At the DFT-LDA level, a Br atom occupying a Te lattice site (site 10 of 10) in triclinic Ge<sub>2</sub>Bi<sub>2</sub>Te<sub>5</sub> (P1) (substitution level 1/20) (remark: doubtful: it includes the strain energy of another functional's geometry) shows a substitution energy of -0.76 eV.
At the PET-OMat-S+D3(BJ) (machine-learned potential) level, tetragonal HfTiNiSi<sub>2</sub> (I-4m2) shows a bulk modulus of 161 GPa.
At the r2SCAN+D3(BJ) level, Mo at a substitutional site in trigonal germanium (P-3m1) (substitution level 1/36) shows a net spin moment of the cell of 2 μB and a largest spin moment on one atom of 1.507 μB.
According to PET-MAD-S 1.6+D3(BJ) (machine-learned potential), Cd2SiF8 (C2/m) has an elastic Debye temperature of 282.2 K.